Calculated properties

Crystal, Space group, Case, Functional, Remark, Result
InAlP2, P-4m2, Ag on In's site, DD-RSH-CAM, -, most positive stable charge state 1 e; lowest stable net charge -2 e
ordered In0.25Al0.75P, P-43m, "point defect Sn_P, alloy with ordered site occupancies", r2SCAN with HSE06 band edges, a charge may not be stable; this method missed its lab check, most positive stable charge state 2 e
ordered AlSb0.5As0.5, P-4m2, "point defect O_i, alloy with ordered site occupancies", DD-RSH-CAM, a lower state may be missing; a charge may not be stable; this method missed its lab check, most positive stable charge state 1 e
rhombohedral YOF, R-3m, Au on Y's site, r2SCAN with HSE06 band edges, a further charge may be stable, most positive stable charge state 0.00 e; lowest stable net charge -4 e
MgZnSe2, P-4m2, "Al on Zn's site, an ordered alloy", r2SCAN+rVV10 with HSE06 band edges, this method missed its lab check, most positive stable charge state 1 e; lowest stable net charge 0.00 e
argutite (germanium dioxide), -, point defect Ir_Ge, r2SCAN with HSE06 band edges, -, most positive stable charge state 2 e; lowest stable net charge -1 e
ferroelectric strontium bismuth tantalate, -, point defect Ba_Bi, HSE06 hybrid DFT, a further charge may be stable; not checked against measurements, most positive stable charge state 3 e; lowest stable net charge -1 e
ordered In0.75Al0.25As, P-43m, "point defect Rh_In, alloy with ordered site occupancies", r2SCAN+rVV10 with HSE06 band edges, a charge may not be stable, most positive stable charge state 2 e; lowest stable net charge -1 e
BiSbTe3, P2/m, "point defect Sr_Bi, alloy with ordered site occupancies", DD-RSH-CAM, this method missed its lab check, most positive stable charge state 0.00 e; lowest stable net charge -1 e
YAl3N4, Cm, "point defect Pb_Al, alloy with ordered site occupancy, 2a crystallographic site with 4 adjacent nitrogen atoms, 1.96 Å away on average", DD-RSH-CAM, this method missed its lab check, most positive stable charge state 1 e
ordered ZnSe0.25S0.75, P-43m, "point defect Cl_S, alloy with ordered site occupancies", HSE06 hybrid DFT, a charge may not be stable; a further charge may be stable; this method missed its lab check, most positive stable charge state 1 e; lowest stable net charge -1 e
alpha-As2Te3, C2/m, "vanadium (V, which isn't a vacancy) on As's site, on the 4i site with 6 Te neighbours at a mean 2.87 Å", r2SCAN+rVV10 with HSE06 band edges, a further charge may be stable; this method missed its lab check, most positive stable charge state 0.00 e; lowest stable net charge -1 e